Simulation summary

DFT-LDA predicts that the (100) surface plane of silver copper tin telluride Ag2CuSnTe4 (No. 121) (slab thickness = 9.2 Å) has an electron work function of 4.97 eV.

hybrid DFT (HSE06) gives the (010) surface plane of calcium aluminum silicide Ca3Al2Si2 (No. 71) (slab thickness = 4.5 Å) an electron work function of 2.77 eV.

optB88-vdW predicts that the (10-11) surface plane of palladium sulfide Pd3S2 (No. 155) (slab thickness = 8.7 Å) has an electron work function of 4.94 eV.

DFT (r2SCAN) predicts that the (110) surface plane of La3AuGa2 intermetallic (No. 123) (slab thickness = 7.9 Å) has an electron work function of 3.13 eV.

hybrid DFT (HSE06) predicts that a film, in (100) orientation, of strontium scandium phosphide SrScP (around 10 Å in thickness, indices relative to the ordered structure's axes, outermost Sc exchanged for Y) has an electron work function of 2.82 eV.

rMS-RPBEl predicts that a film, in (110) orientation, of MgRu2Al3 intermetallic (around 9 Å in thickness, indices relative to the ordered structure's axes, outermost Al exchanged for In) has an electron work function of 4.14 eV.

DFT (PBEsol) predicts that the (100) surface plane of MgPd8 intermetallic (No. 139) (slab thickness = 8.3 Å) has an electron work function of 4.78 eV.

hybrid DFT (HSE06) predicts that the (11-20) surface plane of Ba2CuZn intermetallic (No. 160) (slab thickness = 6.7 Å) has an electron work function of 2.43 eV.

r2SCAN+SOC gives the (010) surface plane of zirconium tantalum germanide Zr2Ta3Ge4 (No. 14) (slab thickness = 13.9 Å) an electron work function of 3.63 eV.

hybrid DFT (HSE06) predicts that a film, in (11-20) orientation, of Ba2MgAu6Al intermetallic (≈10-Å-thick layer, indices in the ordered crystal's lattice basis) has an electron work function of 3.90 eV.

DFT (r2SCAN) gives the (110) surface plane of Ti3VFe4 intermetallic (No. 123) (slab thickness = 6.1 Å) (remark: doubtful) an electron work function of 4.48 eV.

hybrid DFT (HSE06) predicts that the (101) surface plane of V2Co2Zn intermetallic (No. 127) (slab thickness = 9.9 Å) has an electron work function of 3.94 eV.

r2SCAN+rVV10 predicts that a sheet of PdV2S2Se4 (C2/m) (2 layers) has an electron work function of 5.49 eV.

DFT (r2SCAN) predicts that the (110) surface plane of Fe2CuAl3 intermetallic (No. 123) (slab thickness = 4.1 Å) has an electron work function of 4.54 eV.

DFT (r2SCAN) gives the (001) surface plane of Fe2Ir intermetallic (No. 12) (slab thickness = 5.8 Å) an electron work function of 4.78 eV.

optB88-vdW predicts that a (10-10) film of Ta2NbP3 (about 10 Å thick ({11-20} on the underlying hexagonal axes), with Mo for the outermost Ta) has an electron work function of 4.40 eV.